First-principles data

compound	space group	case	method	remark	result
β-Si3N4	-	H_i	the study of a defect (r2SCAN, against HSE06's band edges)	-	defect formation energy (DFE) with E_F at the center of the band gap, under defect-favoring growth conditions 2.21 eV
(10-11)-oriented hexagonal Zr2Ni3Si surface	P63/mmc	non-spin-polarized	r2SCAN	-	work function Φ 3.62 eV
(0 0 1)-oriented orthorhombic Sc3Co2Ga9 surface	Immm	-	r2SCAN	on (001), O next to Sc, H to Ga and Sc	ΔE‡_diss(H2O*, r²SCAN) 0.55 eV; final-state energy for H2O dissociation onto adjacent sites (r2SCAN) -1.43 eV; DFT-r2SCAN transition-state energy for bond cleavage in H2O -0.418 eV
Cu2ZnSnS4	Pc	-	r2SCAN+rVV10	-	modulus of rigidity 32 GPa; elastic modulus 84 GPa
rhombohedral Ti11B24As	R-3m	isolated As solute atom	r2SCAN	with the As on B	dopant solution energy 3.44 eV; dopant solution energy at the solubility limit 4.37 eV; solute misfit volume ΔV 11.7 Å³; solute-vacancy binding energy 3.28 eV
LaSnSbO6	P312	-	the study of doping limits (r2SCAN, against HSE06's band edges)	-	n-type doping limit below the CBM 0.80 eV; p-type pinning energy relative to the VBM 2.94 eV
orthorhombic LiSrN	Pnma	-	r2SCAN	-	crystallographic density D_x 3.64 g/cm3; E_compound − E_competing phases -12 meV/atom; cohesive energy 3.33 eV atom⁻¹
(3 1 0)-oriented tetragonal Nb5S4 surface	I4/m	-	r2SCAN	-	surface energy 1.08 J/m^2